Simulation summary

Task: estimate the PET-OMAD-S (machine-learned potential) result for rhombohedral PtNiTe2 (platinum nickel telluride) in R3m (-1.6% biaxial strain in the (0001) plane).
Answer: E_strain 4.519 meV per atom and average of the two in-plane principal stresses (tension taken as positive) -2.088 GPa

Q: What does DFT (PBEsol) give for spinel MgGa2O4 in Fd-3m (-1% biaxial strain in the (001) plane)?
A: The E_strain is 1.468 meV per atom and the average of the two in-plane principal stresses (tension taken as positive) is -2.099 GPa.

Task: estimate the GFN1-xTB (tight binding) result for c-BN (+1% biaxial strain in the (001) plane).
Answer: E_strain 3.048 meV per atom and average of the two in-plane principal stresses (tension taken as positive) 8.167 GPa

Q: What does SevenNet-l3i5 (machine-learned potential) give for tetragonal Si5C3Ge2 in I-4m2 (+1.6% biaxial strain in the (001) plane) (remark: doubtful: it relaxed to a cell whose proportions differ from the given one's by over 8%)?
A: The E_strain is 2.591 meV per atom and the average of the two in-plane principal stresses (tension taken as positive) is 1.832 GPa.

Task: estimate the PET-OMAD-S (machine-learned potential) result for In2Ga2SeTe3 in Fmm2 (+1.2% biaxial strain in the (001) plane).
Answer: E_strain 1.402 meV per atom and average of the two in-plane principal stresses (tension taken as positive) 0.682 GPa

Q: What does DFT-LDA give for GeSi2 in I-4m2 (-0.5% biaxial strain in the (001) plane)?
A: The E_strain is 0.550 meV per atom and the average of the two in-plane principal stresses (tension taken as positive) is -0.815 GPa.

Q: What does PET-OMat-S (machine-learned potential) give for orthorhombic SiC in Imm2 (-3% biaxial strain in the (001) plane)?
A: The E_strain is 24.80 meV per atom and the average of the two in-plane principal stresses (tension taken as positive) is -12.21 GPa.

Task: estimate the DFT (PBEsol) result for hexagonal TaNb4N5 (tantalum niobium nitride) in P-6m2 (+1% uniaxial strain along [11-20]).
Answer: E_strain 1.583 meV per atom and uniaxial stress (+ tensile, − compressive) 5.027 GPa

Task: estimate the MEAM (force field) result for hexagonal Co-Cu compound CoCu in P-6m2 (-1% uniaxial strain along [11-20]).
Answer: E_strain 0.746 meV per atom and uniaxial stress (+ tensile, − compressive) -2.066 GPa

Q: What does rev-vdW-DF2 give for Zn3GeO4 in R3m (-0.5% biaxial strain in the (0001) plane)?
A: The E_strain is 0.472 meV per atom and the average of the two in-plane principal stresses (tension taken as positive) is -1.027 GPa.

Q: What does PET-MAD-S 1.6 (machine-learned potential) give for monoclinic ScLaSi2O7 in C2 (-3% biaxial strain in the (001) plane)?
A: The E_strain is 13.48 meV per atom and the average of the two in-plane principal stresses (tension taken as positive) is -5.648 GPa.

Task: estimate the PET-OMAD-S+D3(BJ) (machine-learned potential) result for rhombohedral Li2TiMoO6 (lithium titanium molybdenum oxide) in R3 (+3% biaxial strain in the (11-20) plane).
Answer: E_strain 12.61 meV per atom and average of the two in-plane principal stresses (tension taken as positive) 6.540 GPa